DFT results

YCp3 adsorbed on hydroxylated α-Al2O3(0001), with 15.3 bridging OH per nm² (coverage 0.73 per nm², intact) was studied in RPBE-D3//r2SCAN+rVV10 (remark: not checked against measurements), where its E_ads (negative for stable adsorption) equals -0.99 eV.

Within RPBE-D3//r2SCAN+rVV10, InCl3 adsorbed on Si(100)-(2×1), with one Cl on each dimer atom (coverage 0.85 per nm², intact) (remark: not checked against measurements; counts from the monomer, though the vapour can be largely dimers) is found to have an E_ads (negative for stable adsorption) of -0.36 eV.

Within r2SCAN+rVV10, dicobalt hexacarbonyl tert-butylacetylene adsorbed on dried amorphous SiO2, with strained, exposed Si and 1.4 free OH per nm² (associative (non-dissociative) adsorption at 0.69 nm⁻²) (remark: this method missed its lab check; one small patch, and a learned potential made the glass; the surface is metastable, as it has a lower form) is found to have an E_ads (negative for stable adsorption) of -0.86 eV.

Within r2SCAN+rVV10//rev-vdW-DF2, Ru(dmpd)2 adsorbed on Ru(0001) (dmpd: 2,4-dimethylpentadienyl) (remark: the same calculation in rev-vdW-DF2 missed its lab check) is found to have an adsorption energy (negative values indicate binding) of -1.53 eV and a reaction energy of formation from solid ruthenium, gaseous CH4 and gaseous H2 of 14.09 eV.